{"compound": "hexagonal SrAlSi", "space_group": "P-6m2, No. 187", "method": "r2SCAN", "net magnetic moment [μB per atom]": 0.00}
{"compound": "TmCu2Ge2", "space_group": "I4/mmm", "method": "r2SCAN", "remark": "4f moments left out", "net magnetic moment [μB per atom]": 0.00}
{"compound": "hexagonal CrV2N3", "space_group": "P-62m, No. 189", "method": "PBE", "net magnetic moment [μB per atom]": 0.00}
{"compound": "orthorhombic MnFeS2", "space_group": "Pmc21, No. 26", "method": "r2SCAN", "net magnetic moment [μB per atom]": 0.25}
{"compound": "BaMn(SeO4)2", "space_group": "P321", "method": "r2SCAN", "net magnetic moment [μB per atom]": 0.00}
{"compound": "cubic MnCuZnAl", "space_group": "F-43m, No. 216", "method": "r2SCAN", "net magnetic moment [μB per atom]": 0.95}
{"compound": "monoclinic Li2NiCoO4", "space_group": "C2/m, No. 12", "method": "r2SCAN+U", "net magnetic moment [μB per atom]": 0.00}
{"compound": "orthorhombic ordered RaI0.5Br1.5", "space_group": "Pmn21, No. 31", "method": "r2SCAN+rVV10", "net magnetic moment [μB per atom]": 0.00}
{"compound": "TaV3P4", "space_group": "P-3m1", "method": "r2SCAN", "net magnetic moment [μB per atom]": 0.00}
{"compound": "rhombohedral Cs4CdP2", "space_group": "R-3m, No. 166", "method": "r2SCAN+rVV10", "net magnetic moment [μB per atom]": 0.00}
{"compound": "hexagonal KBaCrF6", "space_group": "P63mc, No. 186", "method": "r2SCAN+U", "remark": "the magnetic order is undecided", "net magnetic moment [μB per atom]": 0.33}
{"compound": "rhombohedral EuPdAu4", "space_group": "R3m, No. 160", "method": "r2SCAN", "net magnetic moment [μB per atom]": 1.15}